First-principles data

Formula; Symmetry; Case; Method; Result
Mo2Si; P-62m; -; TPSS; theoretical band gap E_g 0.0 eV
InAl4P3As2; I-4m2; -; r²SCAN+D3(BJ); heat of formation -0.6 eV/atom
KLi2VSe4; I-42m; -; DFT-r2SCAN; atomic volume 26 Å^3/atom
Ni3NCl2I; Pm; -; DFT-PBEsol; heat of formation -0.2 eV/atom
Ag2CuRu; I-4m2; -; PET-OMat-S (machine-learned potential); heat of formation 0.5 eV/atom
HfS2; R-3m; at 1 GPa; HSE06+D3; frequency of the lowest Γ-point optical mode (negative values denote imaginary frequencies) 161.1 cm-1
Sr2OPo; P4/nmm; -; r²SCAN+D3(BJ); harmonic mean of the directional hole effective masses 0.622 m₀
SnSi7; Pmm2; at 1.5 GPa; DFT-r2SCAN; atomic volume 21 Å^3/atom